First-principles data

1. Sr$_{2}$SnGe$_{2}$ in P4/mbm, neutral germanium-on-tin antisite defect, supercell size: 30 atoms: optB88-vdW (remark: doubtful: the cell's symmetry or starting geometry may have kept it from a lower structure) electronic density of states near the Fermi level (within about 0.4 eV) 0.468 states/eV per atom